DFT results

Compound	Symmetry	System	Theory	Remark	Mean electron mass [electron masses]	experiment
Cd₃F₂Br₂Cl₂	Fmmm, no. 69	-	DFT (PBE)	-	0.30	-
β-silicon nitride	-	-0.75% uniaxial strain along [0001]	DFT (PBEsol)	-	0.50	Si3N4 (amorphous): electron mass = 0.5 m_e (film, approximate value)
InGaAs₂	P4̄m2, no. 115	on the lattice of InGaP2	PBE+D3(BJ)	-	0.04	-
Ta₃BiN₄O₄	Cm, no. 8	-	DFT (r2SCAN)	doubtful	2.04	-
Sc₂InAlN₄	Cmmm, no. 65	-	LAK	doubtful	0.37	-
CdScInO₄	R3m, no. 160	+3% uniaxial strain along [0001], other dimensions held	DFT (PBE)	-	0.23	-
Pb₂BiNbO₆	Pmm2, no. 25	at 6 GPa	r2SCAN+rVV10	-	0.46	-
geikielite (magnesium titanate)	-	-	DFT (PBEsol)	doubtful	3.60	-
Ba₃SnTi₂O₉	Cmmm, no. 65	-	revTPSS	-	2.20	-
CdHgZn₂Se₄	P3m1, no. 156	on the lattice of CdHgZn2S4	DFT (PBE)	-	0.07	-
MgCdSn₂O₆	R3, no. 146	at 2.5 GPa	DFT (PBEsol)	-	0.23	-
MgS (magnesium sulfide)	P6₃mc, no. 186	-	revTPSS	-	0.26	-